Computed values

r2SCAN+D3(BJ) predicts that TaWS<sub>2</sub>Se<sub>2</sub> (P3m1) (+1.2% isotropic strain within the (0001) plane) has a DOS within ~0.2 eV of E<sub>F</sub> of 0.407 states/eV per atom, an energy difference ΔE with respect to the unstrained lattice of 4.464 meV per atom and an average in-plane stress (tensile positive) of 2.993 GPa.
Experimentally, unstrained PdMnSb (half-Heusler, F-43m) has an ordered moment of 3.95 μB (for Mn, spin moment only, XMCD sum rules). r²SCAN predicts that PdMnSb (F-43m) (cell parameters taken from NiMnSb) has a DOS within ~0.2 eV of E<sub>F</sub> of 0.232 states/eV per atom, a Fermi-surface average of v<sub>F</sub> of 9.443 10⁵ m/s, a spin polarization near the Fermi level of 55.52 % and a maximum atom-resolved spin moment of 3.960 μB.
AM05 predicts that ZrLi (Pm-3m) (cell parameters taken from ZrRu) has a DOS within ~0.2 eV of E<sub>F</sub> of 1.000 states/eV per atom and a Fermi-surface average of v<sub>F</sub> of 3.360 10⁵ m/s.
GGA-PBEsol predicts that δ-WN (+1% uniaxial deformation along [1-100]) has a DOS within ~0.2 eV of E<sub>F</sub> of 0.495 states/eV per atom, a Fermi-surface average of v<sub>F</sub> of 7.226 10⁵ m/s, an energy difference ΔE with respect to the unstrained lattice of 1.650 meV per atom and a uniaxial stress (tension positive) of 5.385 GPa.
SCAN gives WVSe3Te (P3m1) a DOS within ~0.2 eV of E<sub>F</sub> of 0.184 states/eV per atom, a spin polarization near the Fermi level of 27.16 % and a maximum atom-resolved spin moment of 1.225 μB.
r²SCAN gives zinc-blende TaC a DOS within ~0.2 eV of E<sub>F</sub> of 0.320 states/eV per atom and a Fermi-surface average of v<sub>F</sub> of 7.598 10⁵ m/s.
r²SCAN gives CuIr (P4/mmm) a DOS within ~0.2 eV of E<sub>F</sub> of 1.464 states/eV per atom and a Fermi-surface average of v<sub>F</sub> of 3.508 10⁵ m/s.
rev-vdW-DF2 predicts that SnReSe<sub>2</sub>Te<sub>2</sub> (Pm) (under an applied pressure of 3 GPa) has a DOS within ~0.2 eV of E<sub>F</sub> of 0.443 states/eV per atom.
GGA-PBE gives CrB-type CaSi (Cmcm) (at 2 GPa) a DOS within ~0.2 eV of E<sub>F</sub> of 0.447 states/eV per atom.
LDA gives PtPdGeSi (Pm) (-3% uniaxial strain along [100], other dimensions held) a DOS within ~0.2 eV of E<sub>F</sub> of 0.243 states/eV per atom.
GGA-PBE predicts that ordered MnS<sub>0.5</sub>Te<sub>0.5</sub> (P-6m2) (+2.4% shear deformation between [11-20] and [0001]) (remark: doubtful) has a DOS within ~0.2 eV of E<sub>F</sub> of 0.137 states/eV per atom.
rev-vdW-DF2 gives a nanosheet of MnSiS<sub>3</sub> a DOS within ~0.2 eV of E<sub>F</sub> of 0.448 states/eV per atom, a spin polarization near the Fermi level of -45.47 % and a maximum atom-resolved spin moment of 2.401 μB.
LAK gives PtPdSi<sub>2</sub> (Pmn2<sub>1</sub>) a DOS within ~0.2 eV of E<sub>F</sub> of 0.222 states/eV per atom.
optB88-vdW gives Pb2GeGa5 (P3m1) a DOS within ~0.2 eV of E<sub>F</sub> of 0.418 states/eV per atom.
GGA-PBE gives Au4InP (F-43m) (on the lattice of Au4InAs) (remark: doubtful) a DOS within ~0.2 eV of E<sub>F</sub> of 0.389 states/eV per atom.
PW91 gives Ag5CuSn2 (Pmm2) (-1% uniaxial strain along [010]) a DOS within ~0.2 eV of E<sub>F</sub> of 0.286 states/eV per atom.
GGA-PBE gives InAuSb<sub>2</sub> (P-4m2) (cell parameters taken from InGaSb<sub>2</sub>) a DOS within ~0.2 eV of E<sub>F</sub> of 0.533 states/eV per atom and a Fermi-surface average of v<sub>F</sub> of 6.264 10⁵ m/s.
AM05 predicts that Nb4ZrN5 (R-3m) (on the lattice of Nb4TaN5) has a DOS within ~0.2 eV of E<sub>F</sub> of 0.450 states/eV per atom.
LDA predicts that Ru<sub>3</sub>Ga (I4/mmm) has a DOS within ~0.2 eV of E<sub>F</sub> of 1.136 states/eV per atom and a Fermi-surface average of v<sub>F</sub> of 3.609 10⁵ m/s.
r2SCAN+D3(BJ) predicts that MgSnN2 (P-6m2) (remark: doubtful) has a DOS within ~0.2 eV of E<sub>F</sub> of 0.017 states/eV per atom.
r2SCAN+D3(BJ) predicts that ordered Ge<sub>0.875</sub>Sn<sub>0.125</sub> (Amm2) (remark: doubtful) has a DOS within ~0.2 eV of E<sub>F</sub> of 0.015 states/eV per atom.
GGA-PBE gives CoCu (P-6m2) (cell parameters taken from CoPd) a DOS within ~0.2 eV of E<sub>F</sub> of 1.098 states/eV per atom, a Fermi-surface average of v<sub>F</sub> of 2.958 10⁵ m/s, a spin polarization near the Fermi level of -68.83 % and a maximum atom-resolved spin moment of 1.754 μB.
SCAN gives Ti2MnOs (Fm-3m) (at 3 GPa) a DOS within ~0.2 eV of E<sub>F</sub> of 0.518 states/eV per atom, a Fermi-surface average of v<sub>F</sub> of 5.108 10⁵ m/s, a spin polarization near the Fermi level of -53.11 % and a maximum atom-resolved spin moment of 0.931 μB.
GGA-PBE gives Ca<sub>3</sub>ZrCAs<sub>2</sub> (P-6m2) (remark: doubtful) a DOS within ~0.2 eV of E<sub>F</sub> of 0.407 states/eV per atom.
PBE+D4 gives B<sub>4</sub>N<sub>3</sub>As (Pmm2) a DOS within ~0.2 eV of E<sub>F</sub> of 0.044 states/eV per atom.
r²SCAN predicts that ordered Al<sub>0.75</sub>In<sub>0.25</sub> (Pm-3m) has a DOS within ~0.2 eV of E<sub>F</sub> of 0.393 states/eV per atom and a Fermi-surface average of v<sub>F</sub> of 13.23 10⁵ m/s.
LDA predicts that Sr2CuO2I2 (I4/mmm) (-1.6% uniaxial strain along [110]) (remark: doubtful) has a DOS within ~0.2 eV of E<sub>F</sub> of 0.193 states/eV per atom.
LDA predicts that SbCoS<sub>3</sub> (P4mm) has a DOS within ~0.2 eV of E<sub>F</sub> of 0.754 states/eV per atom.
GGA-PBEsol predicts that Mo3Ir (Pm-3n) has a DOS within ~0.2 eV of E<sub>F</sub> of 1.166 states/eV per atom.
GGA-PBEsol gives AuAg<sub>2</sub>Sn (Pmm2) (+0.8% isotropic strain within the (010) plane) a DOS within ~0.2 eV of E<sub>F</sub> of 0.291 states/eV per atom, an energy difference ΔE with respect to the unstrained lattice of 0.930 meV per atom and an average in-plane stress (tensile positive) of 0.994 GPa.
GGA-PBE gives IrCo<sub>2</sub>Pt (C2/m) (+2% biaxial strain parallel to (001), zero out-of-plane strain) a DOS within ~0.2 eV of E<sub>F</sub> of 1.152 states/eV per atom, a Fermi-surface average of v<sub>F</sub> of 3.179 10⁵ m/s, a spin polarization near the Fermi level of -45.92 % and a maximum atom-resolved spin moment of 1.944 μB.
GGA-PBEsol gives WPb<sub>2</sub> (P6<sub>2</sub>22) a DOS within ~0.2 eV of E<sub>F</sub> of 0.627 states/eV per atom, a Voigt–Reuss–Hill shear modulus of 38.24 GPa, a VRH Young's modulus of 102.7 GPa, a stiffness matrix element C11 of 145.8 GPa, a stiffness matrix element C12 of 73.38 GPa and a stiffness matrix element C13 of 89.92 GPa.